Calculated properties

According to HSE06, the Sn_C–V_C center in cubic diamond (carbon) (charge -1, spin 1/2, about C2h symmetry, nucleus: C with 3 C at 1.51 to 1.52 Å and 1 Sn at 2.09 Å, with the most spin, mean of 4 alike) has an isotropic ¹³C hyperfine coupling constant of 69.8 MHz, a ¹³C anisotropic hyperfine parameter b (A∥ = a + 2b) of 23.0 MHz, a Voronoi atomic spin population ρ of 0.193 electrons, a Ns↑ − Ns↓ in the atom's PAW sphere of 0.013 electrons and a p-projected spin magnetization within the atom's PAW sphere of 0.125 electrons.
According to PBEsol on HSE06 geometries, the point defect Ta_i in 4H-silicon carbide (4H polytype, charge +2, spin 1/2, about Cs symmetry, nucleus: C with 4 Si at 1.77 to 1.90 Å, 4.09 Å from the atom with the most spin, mean of 2 alike) has an isotropic ¹³C hyperfine coupling constant of 10.1 MHz, a ¹³C anisotropic hyperfine parameter b (A∥ = a + 2b) of 1.36 MHz and a Voronoi atomic spin population ρ of 0.011 electrons.